DFT results

When the ($\mathrm{N_{Si}}$–$\mathrm{Al_{Si}}$) defect complex in Si (charge -1, spin 1/2, about Cs symmetry, nucleus: Si with 4 Si at 2.36 Å, 5.87 Å from the atom with the most spin) is calculated with PBEsol on HSE06 geometries, the ∫(ρ↑ − ρ↓) dV over the atom's Voronoi cell is 0.017 electrons.
When C on Si's site next to a vacancy of Si in alpha-quartz SiO2 (P3221) (charge -3, spin 1/2, about C1 symmetry, nucleus: Si with 4 O at 1.60 to 1.64 Å, 1.6 Å from the atom with the most spin) is calculated with r2SCAN on HSE06 geometries (remark: HSE06, which gave the structure, may spread the hole too far), the ∫(ρ↑ − ρ↓) dV over the atom's Voronoi cell is 0.004 electrons.
When Y on Si's site in beta-Si3N4 (P63/m) (charge 0, spin 1/2, about Cs symmetry, nucleus: Si with 4 N at 1.73 to 1.75 Å, 3.32 Å from the atom with the most spin, mean of 4 alike) is calculated with DD-PBE0 on HSE06 geometries, the ∫(ρ↑ − ρ↓) dV over the atom's Voronoi cell is 0.000 electrons.
When $\mathrm{Cr_{Hf}}$ in monoclinic HfO$_2$ (P2$_1$/c) (charge +1, spin 1/2, about C1 symmetry, nucleus: Hf with 7 O at 2.02 to 2.25 Å, 3.1 Å from the atom with the most spin) is calculated with PBEsol on HSE06 geometries, the ∫(ρ↑ − ρ↓) dV over the atom's Voronoi cell is 0.007 electrons.
We ran r2SCAN on HSE06 geometries on the ($\mathrm{Vac_{Si}}$–$\mathrm{Cl_{C}}$) defect complex in 4H-SiC (4H polytype, charge +1, spin 1, on the hexagonal site of Si and the quasi-cubic site of C, about Cs symmetry, nucleus: C with 4 Si at 1.88 to 1.89 Å, 2.96 Å from the atom with the most spin, mean of 2 alike) and found that its ∫(ρ↑ − ρ↓) dV over the atom's Voronoi cell is 0.032 electrons.